Calculated properties

Task: estimate the RPBE//rev-vdW-DF2 result for the reaction MoH(Cp)* → MoH* + (Cp)* on Mo(110).
Answer: activation barrier relative to the adsorbed reactant 0.34 eV

Task: estimate the optB88-vdW//rev-vdW-DF2 result for CH3CHCH* dissociation to CH2CHCH* and H* on C54-phase TiSi2(131) with mixed Si/Ti termination (indexed with a < b < c) (remark: the same calculation in rev-vdW-DF2 missed its lab check).
Answer: activation barrier relative to the adsorbed reactant 0.34 eV